DFT results

Formula	Space group	Functional	Elastic stiffness coefficient c33 [GPa]	Elastic stiffness coefficient c44 [GPa]	Polycrystalline Poisson's ratio ν (Hill average)	Longitudinal sound speed in the polycrystalline material [km/s]	Transverse wave speed cT in a polycrystalline solid [km/s]	Debye temperature (elastic) [K]
LaPdP	P63/mmc	vdW-DF3-opt2	137.5	43.55	0.310	4.849	2.545	307.8